DFT results

| Formula | Symmetry | Case | Theory | Result |
|---|---|---|---|---|
| Lu₂Se₃ | Immm, #71 | (010) surface plane, 5.5 Å film | DFT (r2SCAN) | E_vac − E_CBM 3.68 eV |
| GeSnSi4N8 | Pm | - | DFT-PBE | m_e* 0.41 m_0 |